At the HSE level, P on N's site in β-Si3N4 (P63/m) (charge +1, spin 1/2, on the N site with 3 Si at a mean 1.73 Å, about C3h symmetry, nucleus: N with 3 Si at 1.76 Å, 2.78 Å from the atom with the most spin, mean of 2 alike) (remark: this charge is never the stable one) shows a nitrogen-14 hyperfine interaction tensor eigenvalue closest to zero of 11.2 MHz, a nitrogen-14 hyperfine interaction tensor eigenvalue with the middle absolute value of 11.2 MHz, a largest-magnitude principal value of the ¹⁴N hyperfine tensor of 29.6 MHz and a core polarisation term of the ¹⁴N isotropic HFCC of -5.92 MHz.

At the HSE level, O on N's site next to interstitial H in Si2N2O (Cmc21) (charge +1, spin 1/2, about C1 symmetry, nucleus: N with 3 Si at 1.69 to 1.75 Å, 2.53 Å from the atom with the most spin) (remark: this charge is never the stable one) shows a nitrogen-14 hyperfine interaction tensor eigenvalue closest to zero of 5.04 MHz, a nitrogen-14 hyperfine interaction tensor eigenvalue with the middle absolute value of 5.05 MHz, a largest-magnitude principal value of the ¹⁴N hyperfine tensor of 11.0 MHz and a core polarisation term of the ¹⁴N isotropic HFCC of -1.69 MHz.